We ran r²SCAN+rVV10 on Cu$_3$YB$_2$ (#191) (remark: doubtful: it includes the strain energy of another functional's geometry) and found that its formation energy is 0.0 eV/atom.

When Al$_4$Pt$_5$PdCa$_2$ (#65) is calculated with r2SCAN meta-GGA, the formation energy is -1.1 eV/atom.

When Zn$_2$Ba$_2$As$_2$O (#139) is calculated with DFT (PBEsol), the formation energy is -1.0 eV/atom.

We ran PET-OMat-S (machine-learned potential) on Ba2LuInAu2Te6 (C2/m) and found that its formation energy is -0.9 eV/atom.

We ran PET-OMAD-S (machine-learned potential) on CuAlSSe (#12) and found that its formation energy is -0.6 eV/atom.

When Ba3CrN3 (Cmcm) is calculated with r2SCAN meta-GGA, the formation energy is -0.8 eV/atom.

We ran AM05 on Al$_5$RhZr (#123) (remark: doubtful: it includes the strain energy of another functional's geometry) and found that its formation energy is -0.6 eV/atom.

We ran RPA@r²SCAN on Sr2AlTaO6 (P4/mmm) (started as P4/mmm (form 2)) and found that its formation energy is -3.3 eV/atom.

When TcHgF$_6$ (#12) is calculated with rev-vdW-DF2, the formation energy is -1.8 eV/atom.

We ran MS-PBEl on Ru$_3$WNb$_2$Ti$_2$ (#107) (remark: doubtful: it includes the strain energy of another functional's geometry) and found that its formation energy is -0.5 eV/atom.

When Al$_3$Se$_2$ (#166) is calculated with RPA@r²SCAN, the formation energy is -0.4 eV/atom.

We ran PBEsol+D3 on NaSO$_4$ (#2) (remark: doubtful: it includes the strain energy of another functional's geometry) and found that its formation energy is -1.5 eV/atom.

When AgPd$_2$Sb (#123) is calculated with MACE-MPA-0 (machine-learned potential), the formation energy is -0.3 eV/atom.

When ScWO4 (Cmmm) is calculated with DFT (PBEsol), the formation energy is -2.7 eV/atom.

We ran HSE06 hybrid DFT on NbCs$_2$O$_3$F (#107) and found that its formation energy is -2.6 eV/atom.

When NbTaPdTe$_6$ (#8) is calculated with PET-OMAD-S (machine-learned potential) (remark: doubtful: it includes the strain energy of another functional's geometry), the formation energy is -0.4 eV/atom.